Simulation summary

fifth transition state in the aqueous cleavage of the Ge-N bond of GeF3-NH2 (a cluster model of the oxidised surface of a nitride of Ge) by water, 3 further explicit waters, in pure water, associative path; at this point: Ge-N breaks and H transfer / B3LYP-D4/C-PCM / Ge-N bond distance (bond to the leaving group): 2.922 Å / imaginary frequency magnitude: 159 cm⁻¹